DFT results

Q: What does a collision-limit estimate on CCSD(T)//PBE0-D3(BJ) with Lindemann falloff give for the gas-phase reaction Sc(N(CH3)2)3 → Sc(N(CH3)2)2(CH3N) + CH3 (remark: not checked against measurements)?
A: The log10(k_max / s⁻¹) at 300 °C in 100 Pa N₂, with k_max an upper bound on the rate constant is -10.9.